Simulation summary

compound, symmetry, method, result
Sr4AuO6, R-3c, r2SCAN, Vzz at the O nucleus 13.2 ×10²¹ V/m²; EFG asymmetry parameter η at the O site 0.14; unsigned quadrupole coupling constant (QCC) of O 8.15 MHz; highest nuclear quadrupole resonance frequency of oxygen 2.44 MHz
BaSbF, P21/m, r²SCAN+rVV10, Vzz at the Ba nucleus -1.27 ×10²¹ V/m²; EFG asymmetry parameter η at the Ba site 0.05; unsigned quadrupole coupling constant (QCC) of Ba 7.25 MHz; highest nuclear quadrupole resonance frequency of barium 3.63 MHz; Vzz at the Sb nucleus -50.8 ×10²¹ V/m²; EFG asymmetry parameter η at the Sb site 0.18
K3PdRh3O8, R-3m, r2SCAN, Vzz at the K nucleus -4.86 ×10²¹ V/m²; EFG asymmetry parameter η at the K site 0.56; unsigned quadrupole coupling constant (QCC) of K 7.08 MHz; highest nuclear quadrupole resonance frequency of potassium 3.72 MHz; Vzz at the Rh nucleus -2.49 ×10²¹ V/m²; EFG asymmetry parameter η at the Rh site 0.59
SbH2Cl6, C2/c, r²SCAN+rVV10, Vzz at the Sb nucleus 7.18 ×10²¹ V/m²; EFG asymmetry parameter η at the Sb site 0.44; unsigned quadrupole coupling constant (QCC) of Sb 94.3 MHz; highest nuclear quadrupole resonance frequency of antimony 27.3 MHz; Vzz at the H nucleus 2.33 ×10²¹ V/m²; EFG asymmetry parameter η at the H site 0.01
RbAgCdTe2, I-4m2, r²SCAN+rVV10, Vzz at the Rb nucleus -0.20 ×10²¹ V/m²; EFG asymmetry parameter η at the Rb site 0.00; unsigned quadrupole coupling constant (QCC) of Rb 0.657 MHz; highest nuclear quadrupole resonance frequency of rubidium 0.328 MHz; Vzz at the Ag nucleus -2.48 ×10²¹ V/m²; EFG asymmetry parameter η at the Ag site 0.00
Sr2Pt4InGe3, P-4m2, r2SCAN, Vzz at the Sr nucleus 2.23 ×10²¹ V/m²; EFG asymmetry parameter η at the Sr site 0.30; unsigned quadrupole coupling constant (QCC) of Sr 16.5 MHz; highest nuclear quadrupole resonance frequency of strontium 2.72 MHz; Vzz at the In nucleus -5.84 ×10²¹ V/m²; EFG asymmetry parameter η at the In site 0.00
Mn2Pd8Pt, C2/m, r2SCAN, Vzz at the Mn nucleus -0.98 ×10²¹ V/m²; EFG asymmetry parameter η at the Mn site 0.47; unsigned quadrupole coupling constant (QCC) of Mn 7.86 MHz; highest nuclear quadrupole resonance frequency of manganese 2.27 MHz
Tm2CdGe2, P4/mbm, r2SCAN, Vzz at the Cd nucleus -3.51 ×10²¹ V/m²; EFG asymmetry parameter η at the Cd site 0.00; Vzz at the Ge nucleus -11.4 ×10²¹ V/m²; EFG asymmetry parameter η at the Ge site 0.42; unsigned quadrupole coupling constant (QCC) of Ge 54.0 MHz; highest nuclear quadrupole resonance frequency of germanium 8.87 MHz